Calculated properties

Compound; Symmetry; Case; Theory; Theoretical Eg [eV]; measured
MgCdZnTe3; P63mc; -; HSE06; 1.91; -
Ba4Zr3PbO12; Im-3m, No. 229; -; r²SCANh; 3.77; -
beta-Al2TiO5; Cmcm; +1.5% biaxial strain in the (100) plane, other dimensions held; DD-r²SCANH; 5.91; -
HfZr3Ta4N4; I4mm, No. 107; -; r²SCAN+SOC; 0.00; -
CdI2-type SiS2; -; +3% isotropic strain within the (0001) plane; DSH; 2.55; -
IrRuSi2; Pmn21, No. 31; -; HSE06; 0.00; -
Mg3N2; R-3c, No. 167; under an applied pressure of 16 GPa; LDA; 2.03; Mg3N2 (anti-bixbyite, Ia-3) at ambient pressure: band gap = 2.8 eV
SnC; P3m1; +2.4% biaxial strain in the (0001) plane; PBEsol0; 1.90; -